According to MS-B86bl, hexagonal ZnNi₅ [P6/mmm] (remark: doubtful: it includes the strain energy of another functional's geometry) has an energy of formation of 0.19 eV per atom.

According to HSE06, triclinic RuCo₃NiAg₃ [P1] (ordered P1 structure with 43% unlike-atom pairs) (remark: doubtful: it includes the strain energy of another functional's geometry) has an energy of formation of 0.26 eV per atom.

At the r2SCAN level, monoclinic La₂W₂C₃ [C2/m] shows an energy of formation of -0.29 eV per atom.

At the r2SCAN level, trigonal Hg₃Zn₃S₄Se₂ [P3m1] shows an energy of formation of -0.53 eV per atom.

At the PET-OMat-S (machine-learned potential) level, orthorhombic W₃Nb₃Pt₂ [Pmm2] shows an energy of formation of -0.21 eV per atom.

According to HSE06, tetragonal MoRh₃Al₂ [P4/mmm] has an energy of formation of -0.95 eV per atom.

At the MACE-MPA-0 (machine-learned potential) level, CuIn2AsSe2 [I-4m2] shows an energy of formation of -0.38 eV per atom.

At the PBEsol level, hexagonal CaAgSb [P-6m2] shows an energy of formation of -0.67 eV per atom.

According to vdW-DF2, orthorhombic FeCo₃Ni₄ [Immm] (remark: doubtful: it includes the strain energy of another functional's geometry) has an energy of formation of 0.04 eV per atom.

At the LDA level, L21 VCo₂Si (remark: doubtful) shows an energy of formation of -0.49 eV per atom.

At the r²SCAN+D3(BJ) level, monoclinic VSCl [C2/m] shows an energy of formation of -1.31 eV per atom.

At the r2SCAN level, Zr2PdSi2 [C2/m] shows an energy of formation of -0.99 eV per atom.